crystal	space group	system	functional	V/N [A^3/atom]
β-PtO2	Pnnm	-1.5% [001] uniaxial strain	HSE	10.5